DFT results

- the reaction Mo(N(CH3)2)2* + H* → Mo(N(CH3)2)* + HN(CH3)2* on Mo(111): harmonic transition-state theory on r2SCAN+rVV10//rev-vdW-DF2 (remark: the same calculation in rev-vdW-DF2 missed its lab check on barriers) log10 of the reverse reaction rate per site in s⁻¹ at unit coverages and 300 °C 7.6
- amorphous multicomponent oxide with In, Ga and Zn cations in a mole ratio of 5:1:6, In atom (bonded to 4 O; 2.20 Å from the defect) at an O vacancy (charge +2; the missing O was bonded to 2 In and 2 Zn; nearest metals In at 2.2 Å, Zn at 2.2 Å, Zn at 2.2 Å, In at 2.3 Å and Zn at 3.6 Å): DFT (r2SCAN) (remark: such values missed their lab check, which had only other elements; a learned potential made the glass; includes a lasting rearrangement of the glass) QCC C_Q for In-115 -321 MHz, quadrupolar asymmetry parameter η_Q 0.81